Calculated properties

Ir3 Na1 Si3 Y1 (P4/nmm, #129); r2SCAN; ΔE<sub>f</sub> -0.93 eV/atom
B2 Ni1 Zr1(101) surface (Cmcm, #63), spin-restricted; r2SCAN; vacuum work function 3.96 eV
B2 O6 Si1 Sr1 (Ibam, #72); r2SCAN; mean atomic volume 12.3 Å^3/atom
HgGa2Se2 (R-3m); r2SCAN, averaged at 300 K, over all directions; ⟨m<sub>h</sub>*⟩ 0.36 m_0
Ag32 H1 N15 O16 S8 (P1, #1); r2SCANh; magnetic moment 0.00 μ_B/atom
zinc antimony nitride(010) surface (Cc, #9); the study of adsorption in HSE06+D4 (starting from r2SCAN+rVV10's structures); S adsorption energy (HSE06+D4) -0.35 eV
Al8 Ba1 Cs1 La1 Mg8 N16 Sr1 (I-4, #82); r2SCAN; bulk modulus 133 GPa
Nb7MoCo8Sn8 (F-43m); r2SCAN; calculated density 8.68 g/cc; energy relative to competing phases 35 meV/atom; E<sub>coh</sub> 4.97 eV/atom; total density of states (TDOS) at E<sub>F</sub> 0.42 per eV per atom